Calculated properties

clean Cu(111) single-crystal surface, ordered monolayer of the alcohol C12H26O (R-OH → RO* + ½ H2, R = dodecyl), surface density 5.21 molecules per nm², 2 in each cell; rev-vdW-DF2 (remark: this kind of calculation missed its lab check); ML thickness (top atom of uncoated substrate to top atom of film, leaving out H) 15.2 Å
clean Mo(110) single-crystal surface, ordered monolayer of the phosphonic acid C6H6F9O3P (R-PO(OH)2 → RPO3H* + ½ H2, R = 1H,1H,2H,2H-perfluorohexyl), surface density 3.58 molecules per nm², 1 in each cell; rev-vdW-DF2 (remark: this kind of calculation missed its lab check); ML thickness (top atom of uncoated substrate to top atom of film, leaving out H) 10.6 Å